Computed values

Calculations on interstitial O in alpha-Al2O3 (R-3c) (charge -1, spin 1/2, about C2 symmetry, nucleus: O with 4 Al at 1.82 to 1.99 Å, 2.16 Å from the atom with the most spin, mean of 2 alike) with r²SCAN on HSE06 geometries (remark: this charge is never the stable one; in a test radical the isotropic part was over 25% off the all-electron value) yield a ¹⁷O hyperfine coupling (Axx + Ayy + Azz)/3 of -30.7 MHz and an A_dip(¹⁷O) (A∥ = A_iso + 2A_dip) of -7.81 MHz. Calculations on the Fe_Si defect in alpha-quartz silica (charge -1, spin 5/2, about C2 symmetry, nucleus: O with 2 Si at 1.60 to 1.62 Å, 4.34 Å from the atom with the most spin, mean of 2 alike) with hybrid DFT (HSE06) yield a ¹⁷O hyperfine coupling (Axx + Ayy + Azz)/3 of -0.88 MHz, an A_dip(¹⁷O) (A∥ = A_iso + 2A_dip) of -0.20 MHz, a ¹⁷O CQ of -5.24 MHz, an electric field gradient asymmetry parameter of 0.23, a net spin within the atom's Voronoi cell of 0.003 electrons and a p-orbital spin population in the atom's PAW sphere of 0.002 electrons. Calculations on the Cu_Hf defect in monoclinic hafnium oxide (P2₁/c) (charge -2, spin 1/2, about C1 symmetry, nucleus: O with 4 Hf at 2.12 to 2.25 Å, 4.4 Å from the atom with the most spin) with hybrid DFT (HSE06) yield a ¹⁷O hyperfine coupling (Axx + Ayy + Azz)/3 of -2.33 MHz, an A_dip(¹⁷O) (A∥ = A_iso + 2A_dip) of -0.87 MHz, a ¹⁷O CQ of -0.75 MHz, an electric field gradient asymmetry parameter of 0.80, a net spin within the atom's Voronoi cell of 0.005 electrons and a p-orbital spin population in the atom's PAW sphere of 0.004 electrons.